Computed values

HfSeH2 (space group R-3m, No. 166), -3% biaxial strain in the (0001) plane, other dimensions held by HSE06+D3 (remark: without LO-TO splitting) -> highest zone-center phonon frequency 1554 cm-1